Formula & Symmetry & System & Theory & Result \\
\hline
CaCuO$_{2}$ & #123 & in the CaFeO$_{2}$ lattice & PBEsol & mean distance to the nearest neighbour 2.036 Å \\
Mo$_{2}$PtNi & #10 & - & MACE-MPA-0 (machine-learned potential) & bulk modulus 231 GPa \\